Computed values

compound	symmetry	system	functional	remark	conduction-band effective mass [m0]	experiment
Mg2Zn4Se5Te	Cm	+2% biaxial strain in the (100) plane	DFT (PBEsol)	-	0.11	-
Ac2SiCl2	P-3m1	-	rev-vdW-DF2	-	0.30	-
NiAs-type MgTe	P63/mmc	+4.5% biaxial strain in the (0001) plane	DFT (PBEsol)	-	0.28	-
K2NiF4-type Sr2TiO4	-	+4.5% shear strain between [110] and [001]	DFT (PBEsol)	doubtful	0.59	-
Mg2Hg2ZnSe5	I-4m2	-	DFT (r2SCAN)	-	0.11	-
SnC2N2Se2	P-1	-	DFT-LDA	-	1.23	-
C13H10N4O5	C2	+3% biaxial strain in the (010) plane, other dimensions held	rVV10	-	4.15	-
In4AlP3As2	Imm2	-	revTPSS	-	0.06	-
Na2ZnSiSe4	I-4	-	AM05	-	0.23	-
TiSiC2	P63mc	+1.5% uniaxial strain along [11-20]	DFT (r2SCAN)	-	0.69	-
ordered AlP0.5As0.5	Pmn21	+2.4% uniaxial strain along [010]	vdW-DF-cx	-	0.32	-
KAg3ZnC6N6	P312	on the lattice of KAg3CdC6N6	DFT (PBEsol)	doubtful: it relaxed to a cell whose proportions differ from the given one's by over 8%	0.55	-
Nb9AsO25	P4/n	+1.5% uniaxial strain along [110]	r2SCAN+rVV10	-	1.05	-
B2S2O9	C2	+1.5% biaxial strain in the (001) plane	r2SCAN+rVV10	-	0.61	-
SnBr2	Pnma	-	rev-vdW-DF2	-	0.53	-
C10H8Cl2CuI2N2	P-1	+1.5% uniaxial strain along [100]	r2SCAN+D3(BJ)	doubtful	3.38	-
C4Cl3CoO4Si	R3	-0.75% uniaxial strain along [11-20]	r2SCAN+rVV10	-	6.57	-
CH4N2Se	P21212	-	vdW-DF-cx	-	1.32	-
Li2O	Pnma	-	DFT (r2SCAN)	-	0.85	-
ZnO	R3m	-3% biaxial strain in the (10-10) plane, other dimensions held	PBEsol+D3	-	0.16	unstrained ZnO (P63mc): electron mass = 0.26 m_e (average over directions if wurtzite)
Hg2Zn2S3Se	R3m	-	DFT (r2SCAN)	-	0.08	-
Cs3H2F	P-3m1	-	DFT-LDA	-	0.51	-
Al6SbAs5	R3	-	DFT (r2SCAN)	doubtful	0.30	-
Ca4SnTe5	I4/mmm	at 3 GPa	DFT (r2SCAN)	-	0.14	-
BaSrHfS4	Cmmm	+1% biaxial strain in the (001) plane, other dimensions held	DFT (r2SCAN)	doubtful	0.28	-
scheelite-type BaMoO4	-	+3% uniaxial strain along [100], other dimensions held	DFT (PBEsol)	doubtful	2.28	-
MgNa2SnS4	P-42m	on the lattice of MgAg2SnS4	DFT-LDA	-	0.28	-
C4H4O2	P21	-	r2SCAN+D3(BJ)-ATM	-	1.85	-
MgBeSi2As4	I-4	-1% biaxial strain in the (001) plane	hybrid DFT (HSE06)	-	0.34	-
Cs4Pb2Cl4IBr3	Amm2	-	hybrid DFT (HSE06)	-	0.33	-
Rb4O8ICl3	Imm2	+2% uniaxial strain along [010]	DFT (r2SCAN)	-	0.86	-
CdI2-type SiS2	-	at 8 GPa	HSE06+D3	-	0.33	-